{"formula": "SrTiO3", "sg": "Amm2", "xc": "SevenNet-0+D3(BJ) (machine-learned potential)", "formation energy [eV per atom]": -3.3, "experiment": "SrTiO3 (Pm-3m): formation enthalpy = -398.9 kcal/mol"}
{"formula": "Pb4GeSe3Te2", "sg": "Cm", "xc": "PBE", "polycrystalline shear wave velocity [km s⁻¹]": 1.194, "elastic Debye temperature θ_D [K]": 126.8}
{"formula": "Pb2ZrTiO6", "sg": "P4/mmm", "xc": "PBE", "calculated bandgap [eV]": 1.5}
{"formula": "CaZn2P2", "sg": "P-3m1", "xc": "GLLB-SC", "calculated bandgap [eV]": 1.6}